Calculated properties

DFT (r2SCAN) run on amorphous InGaZnO4, Ga atom (bonded to 4 O; 3.16 Å from the defect) at an O vacancy holding one H (charge +1; as H on metal; the missing O was bonded to 3 In and 1 Ga; nearest metals In at 1.9 Å, In at 2.1 Å, Ga at 2.4 Å, In at 2.4 Å and Ga at 3.3 Å) (remark: such values missed their lab check; a learned potential made the glass; includes a lasting rearrangement of the glass; the sign means little, as η is near 1) finished: C_Q(⁷¹Ga) = 22.1 MHz, asymmetry η_Q of the quadrupole coupling tensor = 0.93